With RPBE, we obtain for As substitution for Si at the Si-terminated CoSi2(111) ∥ N-terminated wurtzite AlN(000-1) CSL interface (one solute atom per 1.10 nm², with AlN strained 0.7% and 0.7% to fit a 9:13 surface-cell match at 13.9° rotation) (remark: not checked against measurements; an idealized interface, with no sites tried inside the AlN) an E_seg,min (from a substitutional site in bulk CoSi2, negative if bound) of -0.50 eV. With r2SCAN meta-GGA, we obtain for Sn-for-Co substitution at the coincidence-site-lattice interface of CoSi2(111) (Si-terminated) and β-Si3N4(0001) (substitutional at the most loosely packed Co site, 0.49 nm² per solute, 4:1 supercell matching, rotation 0°, in-plane strain in Si3N4 of -1.2% and -1.2%) (remark: not checked against measurements; an idealized interface, with no sites tried inside the Si3N4; depends on the coverage, as the cell is narrow) an E_seg vs. substitutional solute in bulk CoSi2 (E_seg < 0: segregation favored) of -1.61 eV.